Within SCAN+rVV10, orthorhombic SnCdGeO<sub>4</sub> [Pmc2<sub>1</sub>] is found to have a mean electron mass of 1.56 electron masses.
Within DFT (r2SCAN), monoclinic Sc<sub>3</sub>K<sub>3</sub>Te<sub>5</sub>Se [Cm] (remark: doubtful) is found to have a mean electron mass of 0.69 electron masses.
AsScSeTe2 [R-3m] was studied in optPBE-vdW, where its mean electron mass equals 0.09 electron masses.
trigonal manganese nickel oxide (MnNi<sub>2</sub>O<sub>6</sub>) [P-31m] was studied in DFT (PBEsol), where its mean electron mass equals 1.14 electron masses.
monoclinic BaSi<sub>4</sub>O<sub>9</sub> [C2] was studied in DFT (PBEsol), where its mean electron mass equals 0.58 electron masses.
Within rVV10, monoclinic TaRbSCl<sub>4</sub> [C2] is found to have a mean electron mass of 1.49 electron masses.
monoclinic CdCu<sub>2</sub>SiSTeSe<sub>2</sub> [Cm] was studied in optB86b-vdW, where its mean electron mass equals 0.09 electron masses.
tetragonal sodium aluminum hafnium oxide (NaAlHfO<sub>4</sub>) [I-4] was studied in DFT (PBEsol), where its mean electron mass equals 0.54 electron masses.
rhombohedral magnesium aluminum indium selenide (Mg<sub>2</sub>AlIn<sub>3</sub>Se<sub>8</sub>) [R-3m] was studied in DFT (PBEsol), where its mean electron mass equals 0.11 electron masses.
Within hybrid DFT (HSE06), FrAlTe2 [P63/mmc] is found to have a mean electron mass of 0.30 electron masses.
Within DFT (r2SCAN), monoclinic VSrP<sub>2</sub>O<sub>8</sub> [C2/m] (remark: doubtful) is found to have a mean electron mass of 3.42 electron masses.
Within r²SCAN+D3(BJ), tetragonal CdK<sub>2</sub>SiSe<sub>4</sub> [I-4] is found to have a mean electron mass of 0.29 electron masses.